DFT results

formula, case, theory, remark, C_Q (e²qQ/h) of ¹⁷O [MHz]
amorphous InGaZnO4 with a low mass density of 5.53 g cm⁻³, "O atom (bonded to 2 In, 1 Ga and 1 Zn; 3.57 Å from the defect) at an O vacancy (charge 0; the missing O was bonded to 2 In and 2 Ga; nearest metals Ga at 1.7 Å, In at 1.8 Å, In at 2.4 Å, Ga at 2.5 Å and In at 3.3 Å)", LAK on r2SCAN geometries, such values missed their lab check; a learned potential made the glass, 3.50